Crystal & System & Theory & Remark & q_Si (IAO, ground state) [e] \\
\hline
SiO$_{2}$/Si(001) under 1.5% biaxial compressive strain & Si atom (bonded to 3 Si at 2.37 Å; 2.2 Å from the defect's centre; 3.3 Å into the Si from the interface) at a Si vacancy (charge -2; 2.1 Å into the Si from the interface) in a stack & HSE06 hybrid DFT & one small model of the interface & -0.23 \\